formula, symmetry, system, theory, remark, result
alpha-quartz silicon dioxide, "P3_221, no. 154", "diffusion of interstitial potassium, path: the lowest for long-range travel along one line, charge +1", HSE06, depends on the cell's size; not checked against measurements, "ΔV_m (> 0 if the migration barrier rises under compression) 2.1 Å^3; rate of change of the diffusion barrier with equibiaxial tensile strain in the (001) plane -16 meV/%; min. dE_m/dε over orientations (uniaxial stress ∥ [100], tensile ε > 0) -40 meV/%; max. dE_m/dε over orientations (uniaxial stress ∥ [100], tensile ε > 0) 18 meV/%"
MoOCl4(ads) → MoOCl3(ads) + Cl(ads) on Mo(110) at an O precoverage of 6.2 nm⁻², -, slab area 1.12 × 10⁻¹⁴ cm² per cell, harmonic transition-state theory on r²SCAN+rVV10//rev-vdW-DF2, "the same calculation in rev-vdW-DF2 missed its lab check on clean surfaces' barriers; no saddle, as the path falls straight to the products; may be too fast, as any rise to the separated fragments isn't counted", "log10 of the probability of reaction per impinging gas molecule at 300 °C, provided the layer does not block it 0.0"
amorphous phase of InGaZnO4 (270 K/ps quench), -, "Zn atom (bonded to 4 O; 3.90 Å from the defect) at interstitial H (charge -1; as H on metal; nearest metals Zn at 1.7 Å, In at 1.8 Å, Ga at 2.5 Å, Zn at 3.3 Å and Zn at 3.3 Å)", r²SCAN, such values missed their lab check; a learned potential made the glass; usually not the lowest form at this charge, ⁶⁷Zn NQCC (C_Q) 24.9 MHz; asymmetry parameter η of the electric field gradient tensor 0.46
amorphous Al2O3 with 7.2 OH per nm², -, "reaction O-H* + BuCCH → O-(BuCCH·H)* (BuCCH = 1-hexyne), 1.11 nm² cell", rev-vdW-DF2//r²SCAN+rVV10, r2SCAN+rVV10 missed its lab check on barriers; includes a surface proton's move; one patch of a glass that a learned potential made; other bonds change too; the slab has a lower form, activation barrier relative to the adsorbed state 1.33 eV
monoclinic hafnia, -, "As(Hf), charge +1, atom: O with 3 Hf at 2.04 to 2.09 Å, 2.9 Å from the defect", r²SCAN, -, ground-state Bader charge of O -1.28 e; shift in the QTAIM atomic charge of O from its value in the defect-free crystal 0.07 e
Rh_4/RuO2(110) (clean surface), -, no chemical reaction with the support, r²SCAN+rVV10, this method missed its lab check; the slab's magnetism may be an artefact; its magnetic state differs between methods, energy of the heaped or upright form less the flat-lying form 0.78 eV
organosilicate glass (SiCOH) with CH3/Si = 2/3 (Si27C18O45H54 model), -, "reaction Si-CH3 + HBr → Si-Br + CH4 of one molecule with one Si-CH3 bond, site-averaged over 3 representative bonds", rev-vdW-DF2 on r²SCAN+rVV10 geometries, the same calculation in r2SCAN+rVV10 missed its lab check on reaction energies; the glass is a bond-switching model, "reaction energy ΔE (from the isolated molecule and bare glass, byproduct released as gas, negative if favorable) -0.90 eV"
CH3CH(CH3)OH* dissociation to CH3CH(CH2)OH* and H* on the Ru(0001) surface with 1.9 preadsorbed EtCp ligands per nm², -, slab area 1.59 × 10⁻¹⁴ cm² per cell, r²SCAN+rVV10//rev-vdW-DF2, the same calculation in rev-vdW-DF2 missed its lab check on clean surfaces' barriers; the clean surface's cell may differ in width, ΔE_TS relative to the clean surface (gas-phase reference for both) 0.43 eV